Simulation summary

## Ni(EtCp) adsorbed on Al-terminated Ni2Al3(10-11)
rev-vdW-DF2 results
shortest bond from adsorbate Ni to surface Al: 2.38 Å
longest C-C bond length within the adsorbate: 1.53 Å
longest Ni-C bond length within the adsorbate: 2.16 Å